Calculated properties

1. Zn8S3Se5 [R3m], neutral V_Se (site 4 of 5), 48-atom cell, from the pure elements: optPBE-vdW (remark: doubtful: it includes the strain energy of another functional's geometry) E_f 2.96 eV
2. Au5Ag4Zn4 [P-1], neutral V_Au (next to 8 Au and 4 Zn), 26-atom cell, from the pure elements: r²SCAN+SOC (remark: doubtful: it includes the strain energy of another functional's geometry) E_f 0.52 eV
3. Zr12In3Ga [P4/mmm], neutral Zr_In (site 1 of 2), 32-atom cell, from the pure elements: SOGGA11 (remark: doubtful: it includes the strain energy of another functional's geometry) E_f 1.67 eV
4. Cd4ZnSeTe4 [Cm], neutral V_Te (site 4 of 4), 30-atom cell, from the pure elements: LDA (remark: doubtful: it includes the strain energy of another functional's geometry) E_f 3.01 eV
5. Cs2AsTe3 [P21/c], neutral As vacancy, 24-atom cell, from the pure elements: PBEsol+D3(BJ) (remark: doubtful: it includes the strain energy of another functional's geometry) E_f 0.60 eV
6. LaNiSiN [P4/nmm], neutral V_La, 32-atom cell, from the pure elements: r²SCAN+rVV10 (remark: doubtful) E_f 5.12 eV
7. In7NP6 [Imm2], neutral V_In (site 3 of 4), 28-atom cell, from the pure elements: PET-OMat-S (machine-learned potential) E_f 4.32 eV
8. Ca5Bi3O12 [P-62m], neutral Bi interstitial, 40-atom cell, from the pure elements: r2SCAN E_f -0.08 eV
9. Sn3Ge5Se3Te5 [Pm], neutral Se-on-Sn antisite (site 2 of 3), 32-atom cell, from the pure elements: r2SCAN (remark: doubtful: it includes the strain energy of another functional's geometry) E_f 0.88 eV
10. HfVSi2O7 [C2], neutral v_O (site 2 of 4), 33-atom cell, from the pure elements: PBEsol E_f 5.57 eV
11. Ga3AlN2Sb2 [P1], neutral Sb_Ga (site 6 of 6), 32-atom cell, from the pure elements: HSE06 (remark: doubtful: it includes the strain energy of another functional's geometry) E_f 2.08 eV
12. TiSnPtS6 [Cm], neutral Ti_i, 27-atom cell, from the pure elements: MACE-MPA-0 (machine-learned potential) (remark: doubtful: it includes the strain energy of another functional's geometry) E_f -2.09 eV
13. Mg2CdHgTe4 [Amm2], neutral V_Mg, 32-atom cell, from the pure elements: PBEsol (remark: doubtful) E_f 3.50 eV
14. Sc8P3Te3S [R-3m], neutral S_i, 30-atom cell, from the pure elements: SCAN+rVV10 (remark: doubtful: it includes the strain energy of another functional's geometry) E_f -4.84 eV
15. MgSnC2O6 [R-3], neutral V_C, 40-atom cell, from the pure elements: HSE06 E_f 5.74 eV
16. YTlGeBr6 [P312], neutral Tl_i, 27-atom cell, from the pure elements: HSE06 E_f 1.63 eV